Formula; Symmetry; Method; Result
Na2SrBe2F8; R-3m; DFT-r2SCAN; "shortest Be–F distance 1.54 Å; shortest Na–F distance 2.34 Å; shortest Sr–F distance 2.46 Å"
Co3Al2Si3; #2; DFT-r2SCAN; "shortest Co–Si distance 2.23 Å; shortest Co–Al distance 2.38 Å"
K3GdCl6; #14; r2SCAN+rVV10; "shortest Gd–Cl distance 2.66 Å; shortest K–Cl distance 3.02 Å"
Ni7InSb2; #139; DFT-r2SCAN; "shortest Ni–Sb distance 2.52 Å; shortest Ni–In distance 2.61 Å; d_NN(Ni–Ni) 2.61 Å"
ZrNi4Ga; #216; DFT-r2SCAN; "d_NN(Ni–Ni) 2.37 Å; shortest Ni–Ga distance 2.79 Å; shortest Zr–Ni distance 2.79 Å"
CaMgSn2; #123; DFT-r2SCAN; "shortest Ca–Sn distance 3.26 Å; shortest Mg–Sn distance 3.26 Å"
NaAg(CN)2; C2/c; DFT-r2SCAN; "shortest C–N distance 1.16 Å; shortest Ag–C distance 2.04 Å; shortest Na–N distance 2.48 Å"
CaSeO4; #14; DFT-r2SCAN; "shortest Se–O distance 1.62 Å; shortest Ca–O distance 2.30 Å"
Ca10AlTi8TaSi10O50; #2; DFT-r2SCAN; "shortest Si–O distance 1.62 Å; shortest Al–O distance 1.82 Å; shortest Ti–O distance 1.83 Å; shortest Ta–O distance 1.90 Å; shortest Ca–O distance 2.25 Å"
RhAu5; #38; DFT-r2SCAN; "shortest Rh–Au distance 2.80 Å; d_NN(Au–Au) 2.82 Å"
K3SbTe3; #198; r2SCAN+rVV10; "shortest Sb–Te distance 2.80 Å; shortest K–Te distance 3.46 Å"
Y2Au6Zn; P-3m1; DFT-r2SCAN; "shortest Au–Zn distance 2.56 Å; shortest Y–Au distance 3.07 Å"
BaEuZr2O6; #123; DFT-r2SCAN; "shortest Zr–O distance 2.05 Å; shortest Eu–O distance 2.91 Å; shortest Ba–O distance 2.95 Å"
SrAu4Zn; C2/m; DFT-r2SCAN; "shortest Au–Zn distance 2.53 Å; shortest Sr–Au distance 3.16 Å"
Tl2U2HfSe6; #12; r2SCAN+rVV10; "shortest Hf–Se distance 2.70 Å; shortest U–Se distance 2.91 Å; shortest Tl–Se distance 3.23 Å"
Y[B(OH)4](SO4)·2H2O; P-1; r2SCAN+rVV10; "shortest H–O distance 0.97 Å; shortest B–O distance 1.45 Å; shortest S–O distance 1.47 Å; shortest Y–O distance 2.27 Å"